| formula | symmetry | system | method | result |
|---|---|---|---|---|
| rhombohedral PbNiC2O6 | #166 | at 2.5 GPa | LAK | total magnetic moment per atom 0.20 μB/atom |
| orthorhombic Ca2HfNb3Ir4 | #21 | at 2 GPa | LAK | electronic density of states near the Fermi level (within about 0.2 eV) 0.343 states/eV per atom |
| WAl3 | I4/mmm | - | WC | volume 15.0 Å3/atom |
| orthorhombic PdZn4 | #71 | - | BEEF-vdW | electronic density of states near the Fermi level (within about 0.2 eV) 0.301 states/eV per atom |